Simulation summary

When Rh₂Ir₂Cu (P3̄m1, trigonal) is calculated with r²SCAN, the formation energy per atom is 0.05 eV/atom. When La₂Mg₄NiPt (Amm2, orthorhombic) is calculated with r²SCAN, the formation energy per atom is -0.48 eV/atom. When Na₃Mg₂IrO₆ (C2/m, monoclinic) is calculated with r²SCAN, the formation energy per atom is -1.97 eV/atom. We ran r²SCAN on CaPdAg (Imma, orthorhombic) and found that its formation energy per atom is -0.51 eV/atom. When CoRh₅Ga₆ (Immm, orthorhombic) is calculated with r²SCAN, the formation energy per atom is -0.63 eV/atom. We ran r2SCAN+rVV10 on AgW₆Te₆ (C2/m, monoclinic) and found that its formation energy per atom is -0.04 eV/atom. We ran r2SCAN+U on MgTi₂₃O₄₀ (Cm, monoclinic) and found that its formation energy per atom is -3.23 eV/atom. We ran r²SCAN on ZnIn₄ (I4/m, tetragonal) and found that its formation energy per atom is 0.08 eV/atom. When CsTlSc₂S₄ (P6̄m2, hexagonal) is calculated with r²SCAN, the formation energy per atom is -1.78 eV/atom. When YCoIr (Imma) is calculated with r²SCAN, the formation energy per atom is -0.57 eV/atom. We ran r²SCAN on CaNi₂As₂ (P4/nmm, tetragonal) and found that its formation energy per atom is -0.72 eV/atom. We ran r2SCAN+rVV10 on alpha-PbO2-type CaCl₂ and found that its formation energy per atom is -2.80 eV/atom. Experimentally, CaCl2 (Pnnm) has a formation enthalpy of -795.8 kJ/mol. We ran r²SCAN on Fe₂NiPt₈ (C2/m, monoclinic) and found that its formation energy per atom is -0.21 eV/atom. We ran r²SCAN on Mg₂NbIn₄ (I4/mmm, tetragonal) and found that its formation energy per atom is -0.09 eV/atom. When Na₂YNpTe₄ (P2/m, monoclinic) is calculated with r2SCAN+rVV10, the formation energy per atom is -1.46 eV/atom. When Ba₅Pu₂O₁₂ (P1̄, triclinic) is calculated with r²SCAN, the formation energy per atom is -2.83 eV/atom. We ran r²SCAN on Ta₂WMo₆ (C2/m, monoclinic) and found that its formation energy per atom is -0.10 eV/atom. When LiRh₄In₃ (I4/mmm, tetragonal) is calculated with r²SCAN, the formation energy per atom is -0.48 eV/atom. When CrRh6Al (P4/mmm) is calculated with r²SCAN, the formation energy per atom is -0.33 eV/atom. We ran r²SCAN on ZnTeF₆ (R3̄, rhombohedral) and found that its formation energy per atom is -2.26 eV/atom. We ran r2SCAN+rVV10 on NaScCl₄ (C2/c, monoclinic) and found that its formation energy per atom is -2.37 eV/atom. When MnIn₂TeO₈ (Cmmm, orthorhombic) is calculated with r2SCAN+U, the formation energy per atom is -1.62 eV/atom. When Cs₂NbBrCl₆ (P1̄, triclinic) is calculated with r2SCAN+rVV10, the formation energy per atom is -1.84 eV/atom. When YFeCo₂ (R3̄m, rhombohedral) is calculated with r²SCAN, the formation energy per atom is -0.12 eV/atom.